Computed values

When SiHCl3* → SiHCl2* + Cl* on NiSi(111) (Ni/Si-terminated) with 1.9 nm⁻² of preadsorbed N,N'-dimethylacetamidinate (1.54 nm² cell, Me-amd: N,N'-dimethylacetamidinate) is calculated with harmonic transition-state theory on rev-vdW-DF2 (remark: this method missed its lab check on clean surfaces' barriers; the layer rearranges into a higher form than its reference, and a lower one may exist; the search may have missed a lower arrangement of the layer; the path may rise further; only an estimate, as no saddle converged), the log10 of the rate constant of the forward reaction in s⁻¹ at 200 °C is 4.3, the log10 of the rate constant of the forward reaction in s⁻¹ at 300 °C is 5.6, the log10 of the rate constant of the forward reaction in s⁻¹ at 400 °C is 6.5, the common logarithm of the rate constant of the back reaction in s⁻¹ per site, at 300 °C and unit coverages is -4.4 and the decadic logarithm of the reactive sticking coefficient at 300 °C in the absence of blocking by the layer is -5.3.
When [Ag(C2H8N2)(H2O)2]⁺ = [Ag(C2H8N2)(OH)] + H2O + H⁺ (aqueous) (ligand, in any protonation state: ethylenediamine) is calculated with ωB97M-V/SMD//B3LYP-D4 with no outer waters and a literature proton hydration energy (remark: this method missed its lab check; the method's mean absolute error on like measurements is 4.1 log units), the pKa value at 25 °C is 11.6 and the standard Gibbs free energy of reaction at 25 °C is 66.1 kJ mol⁻¹.
When diffusion of the interstitial N along the coincidence interface of RuAl(110) with Ta-terminated WC-type TaN(0001) (near-coincidence 6:10 cell, rotated through 24.7°, TaN layer under 1.6% and -0.5% in-plane strain) is calculated with RPBE (remark: the same calculation in r2SCAN missed its lab check; an idealized interface), the defect formation energy at the boundary minus that of the same defect in bulk RuAl is -1.52 eV.
We ran HSE06 ΔSCF on r2SCAN+rVV10 geometries on a surface Ti atom (bonded to 5 O, and to F of the adsorbate; 0.9 Å below the adsorbate-free surface's top heavy atom) beside intact adsorbed octafluorocyclobutane on bare TiO2 anatase (101) surface (surface coverage 0.86 nm⁻²) (remark: its lab check passed, but had no case like this; its calibration, in a metal, may not carry over; less sure for a transition metal in a compound) and found that its Ti 2p3/2 binding energy (referenced to the vacuum level of the adsorbate-free surface, calibrated to one measured line) is 463.57 eV.
We ran ωB97X-D3(BJ) on the transition state of the gas-phase silylation VOCl3 + Si2Cl6 → VO(SiCl3)Cl2 + SiCl4 (singlet path) and found that its abs(ν_imag) is 108 cm⁻¹, its d(V–Si) of the additional bond between the reactants is 2.76 Å, its V-Si MBO (additional reactant–reactant bond) is 0.33, its d(V–Cl) of the additional bond between the reactants is 2.83 Å, its V-Cl MBO (additional reactant–reactant bond) is 0.18 and its Σq_Hirshfeld (atoms of reactant 1) is -0.13 e.
We ran ωB97M-V/C-PCM//B3LYP-D4 with no outer waters on the aqueous-phase ligand exchange [Ge(H2O)4]²⁺ + H3SiO4⁻ → [Ge(H3SiO4)(H2O)3]⁺ + H2O (ligand, in any protonation state: silicate) (remark: the same calculation in ωB97M-V/SMD missed its lab check) and found that its log10 of the complex formation constant at 25 °C is 33.6.
We ran PW6B95-D3(BJ)//ωB97X-D3(BJ) on the abstraction RhH(CO)4(g) + Cl(g) → Rh(CO)4(g) + HCl(g) (remark: the same calculation in ωB97M-V missed its lab check on transition metals' reaction enthalpies) and found that its H(products) − H(reactants) at 298 K is -155.9 kJ mol⁻¹.
We ran B3LYP-D4/C-PCM on the first intermediate in the aqueous cleavage of the Ge-Ge bond of Ge(OH)3-GeH3 (a cluster model of germanium) by HF with H3O⁺ (3 further explicit waters, etchant at 1 mol/L, its parts already together, associative path; at this point: adduct) and found that its d(Ge–Ge) for the bond to the leaving group is 2.442 Å, its interatomic distance between Ge and F in the new bond is 1.823 Å and its angle θ between the newly formed bond and the bond to the leaving group (LG) is 104 °.